First-principles data

When Al-terminated Ni2Al3(10-11) with an adlayer of Cl atoms (A = 1.21 nm²) is calculated with r2SCAN+rVV10//rev-vdW-DF2 (remark: not checked against measurements; the surface itself rearranges), the mean energy of formation per adsorbate from Cl2(g) at 11.6 per nm² is -2.29 eV. When N* adlayer on Al/Cu-terminated θ-CuAl2(101) (A = 1.41 nm²) is calculated with optB88-vdW//rev-vdW-DF2 (remark: not checked against measurements; the surface itself rearranges), the mean energy of formation per adsorbate from N2(g) at 0.7 per nm² is -1.42 eV, the mean energy of formation per adsorbate from N2(g) at 4.3 per nm² is -1.33 eV and the mean energy of formation per adsorbate from N2(g) at 6.4 per nm² is -1.23 eV. When a layer of adsorbed Al(CH3) on aluminum-terminated NiAl (100) (A = 1.0 nm²) is calculated with rev-vdW-DF2 (remark: not checked against measurements; at best metastable in rev-vdW-DF2; a forced packing, past saturation), the mean formation energy per adsorbate at 11.0 per nm², against Al(s), CH4(g) and H2(g) is 0.49 eV. We ran RPBE//rev-vdW-DF2 on an adsorbed CH3C5H4 layer on iridium (100) (A = 1.86 nm²) (remark: not checked against measurements) and found that its average formation energy per adsorbed species at 0.5 per square nanometre, relative to CH4 and H2 in the gas phase is 5.55 eV, its average formation energy per adsorbed species at 1.1 per square nanometre, relative to CH4 and H2 in the gas phase is 5.63 eV, its average formation energy per adsorbed species at 1.6 per square nanometre, relative to CH4 and H2 in the gas phase is 5.70 eV, its average formation energy per adsorbed species at 2.1 per square nanometre, relative to CH4 and H2 in the gas phase is 5.79 eV and its average formation energy per adsorbed species at 2.7 per square nanometre, relative to CH4 and H2 in the gas phase is 5.99 eV.